first activated complex in the wet etching of the Ti-N bond of TiF₃-NHTi(OH)₃, a cluster for the oxidised surface of a Ti nitride, by H₃PO₄ in water, 3 further explicit waters, etchant at 1 mol/L, a path on which the metal first binds the new group; at this point: Ti-O forms / ωB97M-V/SMD//B3LYP-D4 / Wiberg bond order (WBO) of the titanium–nitrogen bond to the leaving group 0.53 / intrinsic atomic orbital (IAO) charge on the Ti center 1.61 e / leaving N atom charge (IAO) -0.91 e / forming-bond Ti–O Wiberg index 0.08